Simulation summary

aqueous [Ag(SO4)2(H2O)]³⁻, T-shaped, singlet, ligand bound by 2 sulfuryl O; ligand, in any protonation state: sulfate | B3LYP-D4/C-PCM with 12 explicit outer waters | mean Ag–O distance to the ligand's sulphuryl O 2.354 Å | mean silver–oxygen distance for inner-sphere water ligands 2.273 Å | nHB donated to outer-shell waters 1 | number of H-bonds accepted from outer-shell waters 12